First-principles data

compound  symmetry  theory  result
monoclinic Sr₆ON₂F₃  C2/m, No. 12  r2SCAN  O 2p PDOS per atom integrated over occupied states 5.4; occupied O 2p band center relative to the valence band maximum -3.90 eV; N 2p PDOS per atom integrated over occupied states 4.9; occupied N 2p band center relative to the valence band maximum -1.82 eV; F 2p PDOS per atom integrated over occupied states 5.8; occupied F 2p band center relative to the valence band maximum -7.09 eV
monoclinic Sr₃CuN₂  C2/c, No. 15  r2SCAN  Cu 3d PDOS per atom integrated over occupied states 9.5; occupied Cu 3d band center relative to the valence band maximum -3.31 eV; N 2p PDOS per atom integrated over occupied states 4.7; occupied N 2p band center relative to the valence band maximum -2.50 eV
monoclinic Rb₃BiF₇  Cm, No. 8  r2SCAN  F 2p PDOS per atom integrated over occupied states 5.7; occupied F 2p band center relative to the valence band maximum -2.91 eV
orthorhombic UNiSi  Pnma, No. 62  r2SCAN  Si 3p PDOS per atom integrated over occupied states 2.7; centroid of the occupied Si 3p PDOS (EF = 0) -3.13 eV
Ba6GeP2  C2/m  r2SCAN+rVV10  Ba 5p PDOS per atom integrated over occupied states 6.0; occupied Ba 5p band center relative to the valence band maximum -14.03 eV; Ge 4s PDOS per atom integrated over occupied states 1.8; occupied Ge 4s band center relative to the valence band maximum -6.99 eV; Ge 4p PDOS per atom integrated over occupied states 4.3; occupied Ge 4p band center relative to the valence band maximum -0.75 eV
tetragonal CoPd₉Pt₂  P4/mmm, No. 123  r2SCAN  Co 3d PDOS per atom integrated over occupied states 7.5; centroid of the occupied Co 3d PDOS (EF = 0) -2.71 eV; Pd 4d PDOS per atom integrated over occupied states 9.3; centroid of the occupied Pd 4d PDOS (EF = 0) -2.74 eV; Pt 5d PDOS per atom integrated over occupied states 9.0; centroid of the occupied Pt 5d PDOS (EF = 0) -2.91 eV
triclinic Li₂IrO₃  P-1, No. 2  r2SCAN  Ir 5d PDOS per atom integrated over occupied states 6.8; occupied Ir 5d band center relative to the valence band maximum -3.91 eV; O 2p PDOS per atom integrated over occupied states 5.0; occupied O 2p band center relative to the valence band maximum -4.44 eV
monoclinic C₆H₆CoN₈O₄  C2/c, No. 15  r2SCAN+rVV10  Co 3d PDOS per atom integrated over occupied states 7.2; occupied Co 3d band center relative to the valence band maximum -1.83 eV; C 2p PDOS per atom integrated over occupied states 2.2; occupied C 2p band center relative to the valence band maximum -6.91 eV; O 2p PDOS per atom integrated over occupied states 4.7; occupied O 2p band center relative to the valence band maximum -4.60 eV
cubic CrCo  Pm-3m, No. 221  r2SCAN  Cr 3d PDOS per atom integrated over occupied states 5.2; centroid of the occupied Cr 3d PDOS (EF = 0) -2.05 eV; Co 3d PDOS per atom integrated over occupied states 7.7; centroid of the occupied Co 3d PDOS (EF = 0) -2.32 eV
monoclinic K₂CeBiTe₄  P2/m, No. 10  r2SCAN+rVV10  K 3p PDOS per atom integrated over occupied states 6.0; occupied K 3p band center relative to the valence band maximum -14.37 eV; Ce 5d PDOS per atom integrated over occupied states 1.8; Ce 4f PDOS per atom integrated over occupied states 1.2; occupied Ce 4f band center relative to the valence band maximum -0.16 eV; Bi 6s PDOS per atom integrated over occupied states 2.0
rhombohedral Tl₄Ce₃InSe₈  R-3m, No. 166  r2SCAN+rVV10  Ce 4f PDOS per atom integrated over occupied states 1.2; centroid of the occupied Ce 4f PDOS (EF = 0) -0.28 eV
orthorhombic Tl₂CrCl₃F  Cmmm, No. 65  r2SCAN+U+rVV10  Cl 3p PDOS per atom integrated over occupied states 5.5; occupied Cl 3p band center relative to the valence band maximum -3.80 eV; F 2p PDOS per atom integrated over occupied states 5.7; occupied F 2p band center relative to the valence band maximum -5.96 eV